Within r2SCAN + Boltzmann transport with a constant mean free path, LaRh$_{2}$P$_{2}$ (P4/nmm, #129) (r2SCAN structure) (remark: this method missed its lab check; so anisotropic that a polycrystal's value can lie far from the mean) is found to have an apparent carrier concentration from the magnitude of the mean Hall coefficient at 295 K of 1.34 ×10²² cm⁻³ and a Hall mobility at 295 K normalized to a 1 nm mean free path of 2.47 cm² V⁻¹ s⁻¹. N$_{2}$H$_{4}$* + F* → NH$_{2}$NH* + HF* on Ir(111) was studied in optB88-vdW//rev-vdW-DF2 (remark: the same calculation in rev-vdW-DF2 missed its lab check; a lower minimum lies just before the saddle; the top lies below the separated reactants or products), where its transition-state energy relative to the separately adsorbed reactants equals -0.02 eV.